alpha-quartz SiO2 [P3121] by rSCAN (remark: doubtful: it includes the strain energy of another functional's geometry) -> ΔE (vs. P41212 phase) -7.64 meV atom⁻¹